- platinum dialuminide (Fm-3m), fluorite-type structure, under a constant hydrostatic pressure of 4 GPa, in tension along [111], other stresses relaxed, stress and strain counted from the hydrostatic state: r²SCAN lowest phonon frequency (over a small supercell's wavevectors without the translations, negative if imaginary, at 12.5% tensile strain) 0.26 THz